With GGA-PBEsol, we obtain for ZnGa2SnN4 [Pmm2, No. 25] an E_form of -0.26 eV/atom.

With PET-OMAD-S (machine-learned potential), we obtain for MgCdSi2Sb3As [P1] an E_form of -0.02 eV/atom.

With PET-OMat-S (machine-learned potential), we obtain for Cs3Cu3As2 [R-3m, No. 166] an E_form of -0.28 eV/atom.

With r²SCAN, we obtain for Ag2CdSnBr6 [R3] an E_form of -0.83 eV/atom.